Simulation summary

* cubic magnesium oxide (space group Fm-3m), point defect As(i), charge +3, no free-carrier scattering: r²SCAN + T-matrix and Boltzmann transport (remark: this method missed its lab check on dopants that give free carriers; the defect's scattering is probably a little low) lattice thermal conductivity κL (300 K, 1e17 defects/cm³) 53.7 W/mK, phononic thermal conductivity at 300 K with 1 × 10¹⁸ defects per cubic centimeter 53.1 W/mK, phononic thermal conductivity at 300 K with 1 × 10¹⁹ defects per cubic centimetre 48.3 W/mK, lattice heat conductivity for 1 × 10²⁰ defects per cubic centimetre at 300 K 29.2 W/mK, κL at 300 K with 1 × 10²¹ defects/cm³ 10.7 W/mK
* fluorine-on-oxygen substitutional defect in InGaZnO4 (amorphous), at an O site originally bonded to Ga at 1.92 Å, Zn at 2.00 Å, Ga at 2.11 Å, In at 2.25 Å: HISS (remark: a learned potential made the glass; not checked against measurements; one site in one model) O vacancy filling energy relative to ½F2 (q = 0 empty, q = +1 filled, EF at the CBM, negative if exothermic) -5.19 eV, O vacancy filling energy relative to ½F2 (q = +2 empty, q = +1 filled, EF at the CBM, negative if exothermic) -5.46 eV
* diamond cubic silicon (space group Fd-3m), Ga(Si)-V(Si) complex, charge 0, spin 1/2, about Cs symmetry, nucleus: Si with 4 Si at 2.35 to 2.37 Å, 5.95 Å from the atom with the most spin, mean of 2 alike: r²SCAN on HSE06 geometries (remark: the isotropic part lacks core polarization) isotropic hyperfine interaction with the ²⁹Si nucleus -18.0 MHz, ²⁹Si anisotropic hyperfine parameter b (with A∥ = a + 2b) -3.23 MHz
* D022 NbPd3: RPBE (remark: not checked against measurements) (ρ₀λ)_a, constant mean free path 11.6 ×10⁻¹⁶ Ω m², ρ₀λ product along c (constant mean free path approximation) 20.4 ×10⁻¹⁶ Ω m², (ρ₀λ)_avg, average over transport directions, constant mean free path 13.6 ×10⁻¹⁶ Ω m²
* single Cl2 molecule on free-standing 1L h-BN with a triangular N-centred four-atom vacancy whose 6 edge atoms are replaced by O, in its well within the opening: r²SCAN+rVV10 pore widening, taken as the average in-plane shift of the nearest atoms away from the guest 0.06 Å, largest atomic shift in the 2D host lattice 0.50 Å, total spin moment Ms 0.00 Bohr magnetons
* gaseous RhF2Cl, name: chlorodifluororhodium: ωB97M-V without VV10//ωB97X-D3(BJ) (remark: not checked against measurements) orientationally averaged static electronic polarizability 7.65 Å^3
* indium gallium oxide (amorphous, 3 In per 1 Ga), O atom (bonded to 3 In and 1 Ga; 2.91 Å from the defect) (the higher in coupling of 2 such) at an O vacancy holding one H (charge +1; as H on metal; the missing O was bonded to 3 In and 1 Ga; nearest metals In at 2.0 Å, In at 2.2 Å, In at 2.3 Å, Ga at 2.9 Å and In at 3.7 Å): LAK on r²SCAN geometries (remark: such values missed their lab check; a learned potential made the glass; the sign means little, as η is near 1) ¹⁷O QCC (C_Q) 2.80 MHz
* aqueous-phase addition reaction [MoO4]²⁻ + C3H4O4 → [MoO3(C3H2O4)(H2O)]²⁻, ligand, in any protonation state: malonate: r²SCAN-D4/SMD//B3LYP-D4 with no outer waters (remark: not checked against measurements, and ωB97M-V/SMD's mean absolute error on binding constants is 8.1 log units) log10 equilibrium constant (25 °C) 5.6
* bare W(110), reaction Mo(cht)(CO)3 → C10H7MoO3* + H* (by C-H scission; Mo(cht)(CO)3 = tricarbonyl(cycloheptatriene)molybdenum) at a full inhibitor layer of acetic acid (bound by AcOH → C2H3O2* + ½ H2; 7.4 per nm²), less one molecule per cell,, 1.48 nm² cell, gas at 10 Pa: transition-state theory on optB88-vdW//r²SCAN+rVV10 (remark: not checked against measurements; a lower path may exist; a product has no bond to the surface, and might desorb; with estimated vibrations) log₁₀ of the net reaction rate per surface site (s⁻¹) at 150 °C, side reactions ignored -32.6, log₁₀ of the net reaction rate per surface site (s⁻¹) at 250 °C, side reactions ignored -27.3, log₁₀ of the net reaction rate per surface site (s⁻¹) at 350 °C, side reactions ignored -23.6
* W on In's site with added H near the interface of amorphous Al2O3 on amorphous In3GaZn2O8, 0.3 Å into the amorphous In3GaZn2O8 from interface 1: hybrid DFT (HSE06) (remark: one site in one model; shallow levels aren't counted) stable charge state q for any EF in the a-In3GaZn2O8 gap 4 e
* non-crystalline In–Ga–Zn oxide with [In]:[Ga]:[Zn] = 5:1:3, O atom (bonded to 4 In at 2.12 to 2.19 Å), defect-free, quenched sample 4: r²SCAN with semicore states (remark: such values missed their lab check; a learned potential made the glass) ¹⁷O QCC (C_Q) 2.60 MHz
* gaseous MoO2MeCl⁻, doublet, anion of: chloro(methyl)dioxomolybdenum: ωB97X-D3(BJ) ∠O–Mo–O 119 degrees
* Hf_Si in CoSi(100) (Co/Si-terminated, site depth 0.6 Å): r²SCAN+rVV10 on rescaled rev-vdW-DF2 geometries (remark: the same calculation in rev-vdW-DF2 missed its lab check on pure metals; the slab may have a lower magnetic state) E_segr from a like site at 4.4 Å depth to this site (negative if exothermic) -0.94 eV
* layered hexagonal (held flat) Ga0.75Sc0.25N with Y on 16.7% of the cation sites, stress-free, one quasi-random Ga28Sc12Y8N48 cell: r²SCAN+rVV10 effective coordination number (ECN) of N 4.0, average bond length lav of N 2.066 Å
* metathesis reaction NbBr5(g) + SiH3N(CH3)2(g) → Nb(N(CH3)2)Br4(g) + SiH3Br(g): transition-state theory with Eckart tunneling on ωB97M-V//ωB97X-D3(BJ) (remark: not checked against measurements) log10 k_HPL at 100 °C (k in cm³/molecule/s) -20.3, log10 k_HPL at 200 °C (k in cm³/molecule/s) -19.5, log10 k_HPL at 300 °C (k in cm³/molecule/s) -19.0, log10 k_HPL at 400 °C (k in cm³/molecule/s) -18.5
* the reaction Al(CH3)2ClI* → Al(CH3)2Cl* + I* on Al-terminated γ-TiAl(110): harmonic transition-state theory on rev-vdW-DF2 (remark: this method missed its lab check on barriers) base-10 logarithm of the forward reaction rate constant in s⁻¹ at 200 °C 6.9, base-10 logarithm of the forward reaction rate constant in s⁻¹ at 300 °C 7.9, base-10 logarithm of the forward reaction rate constant in s⁻¹ at 400 °C 8.6, log10 of the reverse rate coefficient in s⁻¹ per surface site at 300 °C, for unit coverages of the reacting species 6.6